Simulation summary

Q: What does PBE give for GeTiO3 in Pm-3m?
A: The formation enthalpy is -2.00 eV/atom.

Q: What does PBEsol give for Bi2 Fe1 O6 Ru1 in R3 (-0.8% axial strain in the [0001] direction) (remark: doubtful)?
A: The volume per atom is 12.1 Å³ per atom.